* N at the Σ19 symmetric tilt grain boundary of bcc Mo with boundary plane (116) and tilt axis [11̄0], one segregated atom for every 0.61 nm² of boundary: r2SCAN meta-GGA (remark: not checked against measurements) interstitial free-surface segregation energy relative to bulk Mo, solute left where the cleavage places it (negative when bound) -2.57 eV
* H impurity at the Mo(110)/bcc-Ta(110) coincidence-site-lattice interface, one solute atom per 0.63 nm², with Ta strained 1.1% and 1.1% to fit a 9:8 surface-cell match at 19.5° rotation: r2SCAN meta-GGA (remark: not checked against measurements; an idealized interface, with no sites tried inside the Ta; an atom of the conductor has entered the other material) free-surface segregation energy from an interstitial site in bulk Mo (negative if bound) (solute on the Ta fracture surface) -1.75 eV
* H at the coincidence interface of Mo(110) with Ru(0001), one solute atom per 1.05 nm², matched at 15:16 surface cells, rotated by 24.7°, Ru strained by 3% and 0.9%: r2SCAN meta-GGA (remark: not checked against measurements; an idealized interface, with no sites tried inside the Ru) free-surface segregation energy from an interstitial site in bulk Mo (negative if bound) (solute on the Ru fracture surface) -1.28 eV
* O at the Mo(110)/α-Al₂O₃(0001) coincidence interface with Al-terminated α-Al₂O₃, areal solute density 1/0.77 nm⁻², commensurate 11:4 surface cells, θ = 7.1°, ε(Al₂O₃) = 2.4%, -3.9%: r2SCAN meta-GGA (remark: not checked against measurements; an idealized interface, with no sites tried inside the Al2O3; the cell's two interfaces act on each other across the thin layer) free surface segregation energy, bulk Mo interstitial site → Mo fracture surface (negative when surface-bound) -3.67 eV
* C segregated to the coincidence interface between Mo(110) and TiN(001), areal solute density 1/0.84 nm⁻², commensurate 12:10 surface cells, θ = 26.2°, ε(TiN) = -1.9%, -4.1%: r2SCAN meta-GGA (remark: not checked against measurements; an idealized interface, with no sites tried inside the TiN; the fracture surfaces are metastable) free surface segregation energy, bulk Mo interstitial site → Mo fracture surface (negative when surface-bound) -2.30 eV
* B segregant at the coincidence interface between Mo(110) and β-Si₃N₄(0001), areal solute density 1/1.05 nm⁻², commensurate 15:2 surface cells, θ = 19.5°, ε(Si₃N₄) = 3.6%, 1.5%: r2SCAN meta-GGA (remark: not checked against measurements; an idealized interface, with no sites tried inside the Si3N4; the fracture surfaces are metastable; includes a transfer of charge that parted faces wouldn't have) free-surface segregation energy from an interstitial site in bulk Mo (negative if bound), solute on the Si₃N₄ fracture surface -3.27 eV
* H at the coincidence interface of Mo(110) with Si-terminated 3C-SiC(111), one solute atom per 0.84 nm², matched at 6:5 surface cells, rotated by 19.5°, SiC strained by 2.3% and 0.2%: r2SCAN meta-GGA (remark: not checked against measurements; an idealized interface, with no sites tried inside the SiC) free surface segregation energy, bulk Mo interstitial site → Mo fracture surface (negative when surface-bound) -1.50 eV